Calculated properties

formula & symmetry & functional & remark & result \\
\hline
Co₂BeO₄ & Fd-3m, No. 227 & DFT (r2SCAN) & - & bulk modulus 247 GPa \\
Nd2Pd3Sb4 & P63/mcm & r²SCAN+rVV10 & 4f moments left out & net moment 0.00 μB/atom \\
Li4NiCuN2 & P-3m1 & DFT (r2SCAN) & - & shear modulus 45 GPa; Young's modulus 114 GPa \\
Ni₃NbSe₅ & P2₁/m, No. 11 & r²SCAN+rVV10 & - & density 6.82 g/cm³; energy above competing phases 33 meV/atom; cohesive energy 4.45 eV/atom; states at Fermi level 0.32 per eV per atom \\